{"compound": "Cr₄AlCuS₈", "space_group": "F-43m", "method": "r2SCAN meta-GGA", "average atomic basin volume of copper from Bader analysis [Å3]": 14.0, "average atomic basin volume of aluminum from Bader analysis [Å3]": 5.5, "average atomic basin volume of chromium from Bader analysis [Å3]": 9.6, "average atomic basin volume of sulfur from Bader analysis [Å3]": 23.4}
{"compound": "PuPbLi₂Cl₈", "space_group": "P-1", "method": "r2SCAN+U", "average atomic basin volume of lithium from Bader analysis [Å3]": 3.8, "average atomic basin volume of lead from Bader analysis [Å3]": 25.0, "average atomic basin volume of plutonium from Bader analysis [Å3]": 18.2, "average atomic basin volume of chlorine from Bader analysis [Å3]": 35.6}
{"compound": "SrMg5In6", "space_group": "Cmmm", "method": "r2SCAN meta-GGA", "average atomic basin volume of strontium from Bader analysis [Å3]": 19.7, "average atomic basin volume of magnesium from Bader analysis [Å3]": 9.5, "average atomic basin volume of indium from Bader analysis [Å3]": 37.6}
{"compound": "Ir₃Fe₁₃", "space_group": "Amm2", "method": "r2SCAN meta-GGA", "average atomic basin volume of iron from Bader analysis [Å3]": 11.2, "average atomic basin volume of iridium from Bader analysis [Å3]": 17.6}
{"compound": "Zn₅AuNi₆", "space_group": "P2/m", "method": "r2SCAN meta-GGA", "average atomic basin volume of nickel from Bader analysis [Å3]": 11.8, "average atomic basin volume of gold from Bader analysis [Å3]": 17.4, "average atomic basin volume of zinc from Bader analysis [Å3]": 11.2}
{"compound": "AlCr₂V₂", "space_group": "R-3m", "method": "r2SCAN meta-GGA", "average atomic basin volume of vanadium from Bader analysis [Å3]": 12.4, "average atomic basin volume of chromium from Bader analysis [Å3]": 15.0, "average atomic basin volume of aluminum from Bader analysis [Å3]": 12.7}
{"compound": "copper(II) cyanamide", "space_group": "Cmcm", "method": "r2SCAN meta-GGA", "average atomic basin volume of copper from Bader analysis [Å3]": 10.2, "average atomic basin volume of carbon from Bader analysis [Å3]": 6.3, "average atomic basin volume of nitrogen from Bader analysis [Å3]": 13.7}
{"compound": "FeHf₃Si₃", "space_group": "C2/m", "method": "r2SCAN meta-GGA", "average atomic basin volume of hafnium from Bader analysis [Å3]": 14.4, "average atomic basin volume of iron from Bader analysis [Å3]": 13.4, "average atomic basin volume of silicon from Bader analysis [Å3]": 18.4}
{"compound": "Zn2InAl", "space_group": "R-3m", "method": "r2SCAN meta-GGA", "average atomic basin volume of zinc from Bader analysis [Å3]": 18.7, "average atomic basin volume of indium from Bader analysis [Å3]": 21.4, "average atomic basin volume of aluminum from Bader analysis [Å3]": 13.4}
{"compound": "Zn₁₅Au", "space_group": "P-6m2", "method": "r2SCAN meta-GGA", "average atomic basin volume of gold from Bader analysis [Å3]": 20.4, "average atomic basin volume of zinc from Bader analysis [Å3]": 13.9}
{"compound": "PuAgBaO₅", "space_group": "C2/c", "method": "r2SCAN+U", "average atomic basin volume of silver from Bader analysis [Å3]": 21.4, "average atomic basin volume of barium from Bader analysis [Å3]": 25.9, "average atomic basin volume of plutonium from Bader analysis [Å3]": 13.2, "average atomic basin volume of oxygen from Bader analysis [Å3]": 15.4}
{"compound": "Ni₂CoLa₂", "space_group": "Immm", "method": "r2SCAN meta-GGA", "average atomic basin volume of lanthanum from Bader analysis [Å3]": 22.9, "average atomic basin volume of cobalt from Bader analysis [Å3]": 17.9, "average atomic basin volume of nickel from Bader analysis [Å3]": 17.5}
{"compound": "Cr₁₂BP₃", "space_group": "P1", "method": "r2SCAN meta-GGA", "average atomic basin volume of chromium from Bader analysis [Å3]": 11.4, "average atomic basin volume of boron from Bader analysis [Å3]": 11.5, "average atomic basin volume of phosphorus from Bader analysis [Å3]": 16.3}
{"compound": "ordered La₃In₀.₇₅Ga₀.₂₅", "space_group": "P4/mmm", "method": "r2SCAN meta-GGA", "average atomic basin volume of lanthanum from Bader analysis [Å3]": 29.7, "average atomic basin volume of indium from Bader analysis [Å3]": 40.6, "average atomic basin volume of gallium from Bader analysis [Å3]": 35.5}
{"compound": "SnMgRbTe₃", "space_group": "P2₁/m", "method": "r2SCAN+rVV10", "average atomic basin volume of rubidium from Bader analysis [Å3]": 29.9, "average atomic basin volume of magnesium from Bader analysis [Å3]": 7.2, "average atomic basin volume of tin from Bader analysis [Å3]": 23.8, "average atomic basin volume of tellurium from Bader analysis [Å3]": 50.2}
{"compound": "C₁₀H₁₂Cl₄MnN₂", "space_group": "P-1", "method": "r2SCAN+rVV10", "average atomic basin volume of nitrogen from Bader analysis [Å3]": 13.3, "average atomic basin volume of hydrogen from Bader analysis [Å3]": 5.4, "average atomic basin volume of manganese from Bader analysis [Å3]": 13.7, "average atomic basin volume of carbon from Bader analysis [Å3]": 10.9, "average atomic basin volume of chlorine from Bader analysis [Å3]": 34.4}
{"compound": "Mg₂La₆ON", "space_group": "Fm-3m", "method": "r2SCAN+rVV10", "average atomic basin volume of lanthanum from Bader analysis [Å3]": 29.6, "average atomic basin volume of magnesium from Bader analysis [Å3]": 32.2, "average atomic basin volume of oxygen from Bader analysis [Å3]": 13.3, "average atomic basin volume of nitrogen from Bader analysis [Å3]": 14.7}
{"compound": "Ti₄C₂AsS", "space_group": "P-6m2", "method": "r2SCAN meta-GGA", "average atomic basin volume of titanium from Bader analysis [Å3]": 8.8, "average atomic basin volume of carbon from Bader analysis [Å3]": 13.7, "average atomic basin volume of arsenic from Bader analysis [Å3]": 21.1, "average atomic basin volume of sulfur from Bader analysis [Å3]": 19.1}
{"compound": "Ca2YbSbBr3", "space_group": "P4/mmm", "method": "r2SCAN+rVV10", "average atomic basin volume of calcium from Bader analysis [Å3]": 14.5, "average atomic basin volume of ytterbium from Bader analysis [Å3]": 18.1, "average atomic basin volume of antimony from Bader analysis [Å3]": 48.7, "average atomic basin volume of bromine from Bader analysis [Å3]": 40.8}
{"compound": "Pd₂Ni₇Ca₃", "space_group": "R-3m", "method": "r2SCAN meta-GGA", "average atomic basin volume of calcium from Bader analysis [Å3]": 12.5, "average atomic basin volume of nickel from Bader analysis [Å3]": 15.3, "average atomic basin volume of palladium from Bader analysis [Å3]": 17.9}
{"compound": "SnRb₂I₅", "space_group": "Cm", "method": "r2SCAN+rVV10", "average atomic basin volume of rubidium from Bader analysis [Å3]": 31.5, "average atomic basin volume of tin from Bader analysis [Å3]": 24.6, "average atomic basin volume of iodine from Bader analysis [Å3]": 54.4}
{"compound": "C₁₄H₂₀AuNS", "space_group": "P-1", "method": "r2SCAN+rVV10", "average atomic basin volume of nitrogen from Bader analysis [Å3]": 17.0, "average atomic basin volume of hydrogen from Bader analysis [Å3]": 6.6, "average atomic basin volume of gold from Bader analysis [Å3]": 29.5, "average atomic basin volume of carbon from Bader analysis [Å3]": 9.6, "average atomic basin volume of sulfur from Bader analysis [Å3]": 26.0}
{"compound": "Ag2FeGeS4", "space_group": "I-42m", "method": "r2SCAN meta-GGA", "average atomic basin volume of silver from Bader analysis [Å3]": 21.7, "average atomic basin volume of iron from Bader analysis [Å3]": 13.5, "average atomic basin volume of germanium from Bader analysis [Å3]": 13.5, "average atomic basin volume of sulfur from Bader analysis [Å3]": 25.2}
{"compound": "IrAg₃I₂Cl₆", "space_group": "C2/m", "method": "r2SCAN+rVV10", "average atomic basin volume of silver from Bader analysis [Å3]": 19.2, "average atomic basin volume of iridium from Bader analysis [Å3]": 14.3, "average atomic basin volume of iodine from Bader analysis [Å3]": 37.3, "average atomic basin volume of chlorine from Bader analysis [Å3]": 24.9}
{"compound": "SnBa₂Ge₂", "space_group": "Cmmm", "method": "r2SCAN meta-GGA", "average atomic basin volume of barium from Bader analysis [Å3]": 28.8, "average atomic basin volume of tin from Bader analysis [Å3]": 42.4, "average atomic basin volume of germanium from Bader analysis [Å3]": 29.0}
{"compound": "ScNaB₂O₅", "space_group": "P2₁/c", "method": "r2SCAN meta-GGA", "average atomic basin volume of sodium from Bader analysis [Å3]": 8.7, "average atomic basin volume of scandium from Bader analysis [Å3]": 8.4, "average atomic basin volume of boron from Bader analysis [Å3]": 1.5, "average atomic basin volume of oxygen from Bader analysis [Å3]": 15.7}
{"compound": "SnSr₂Te₃", "space_group": "Immm", "method": "r2SCAN+rVV10", "average atomic basin volume of strontium from Bader analysis [Å3]": 20.5, "average atomic basin volume of tin from Bader analysis [Å3]": 27.0, "average atomic basin volume of tellurium from Bader analysis [Å3]": 48.5}
{"compound": "NbGaBa₄O₈", "space_group": "P2₁/c", "method": "r2SCAN meta-GGA", "average atomic basin volume of barium from Bader analysis [Å3]": 23.7, "average atomic basin volume of gallium from Bader analysis [Å3]": 9.2, "average atomic basin volume of niobium from Bader analysis [Å3]": 9.0, "average atomic basin volume of oxygen from Bader analysis [Å3]": 15.2}
{"compound": "Al₆Ga₁₂Cu", "space_group": "R-3", "method": "r2SCAN meta-GGA", "average atomic basin volume of copper from Bader analysis [Å3]": 14.1, "average atomic basin volume of gallium from Bader analysis [Å3]": 21.1, "average atomic basin volume of aluminum from Bader analysis [Å3]": 12.7}
{"compound": "PdAg₃F₈", "space_group": "C222", "method": "r2SCAN meta-GGA", "average atomic basin volume of silver from Bader analysis [Å3]": 19.7, "average atomic basin volume of palladium from Bader analysis [Å3]": 10.5, "average atomic basin volume of fluorine from Bader analysis [Å3]": 15.0}
{"compound": "Al₂Ag₂Ba", "space_group": "I4/mmm", "method": "r2SCAN meta-GGA", "average atomic basin volume of barium from Bader analysis [Å3]": 27.2, "average atomic basin volume of silver from Bader analysis [Å3]": 30.9, "average atomic basin volume of aluminum from Bader analysis [Å3]": 15.4}
{"compound": "ZrInSb", "space_group": "P4/nmm", "method": "r2SCAN+rVV10", "average atomic basin volume of zirconium from Bader analysis [Å3]": 17.0, "average atomic basin volume of indium from Bader analysis [Å3]": 25.4, "average atomic basin volume of antimony from Bader analysis [Å3]": 30.9}